Compound & Case & Method & Result \\
\hline
substitutional H at a site 1.2 Å below the Rh(110) surface & H against the vacancy wall, formation of the vacancy counted & rev-vdW-DF2 & height of H above the clean surface's top atoms 0.39 Å; displacement of H from the lattice site 1.80 Å; distance from H to the nearest Rh 1.78 Å; Bader charge of H -0.15 e; largest displacement of a host atom 0.26 Å \\
hydrogen interstitial in the subsurface region of Mo(111) & H coverage 15.5 atoms/nm² (8 per cell), most weakly bound atom at its most stable site 2.15–4.3 Å below the surface, the rest staying adsorbed & rev-vdW-DF2 & height of H above the clean surface's top atoms -4.68 Å; distance from H to the nearest Mo 1.83 Å; distance from H to the nearest other H of the layer 5.47 Å; Bader charge of H -0.49 e \\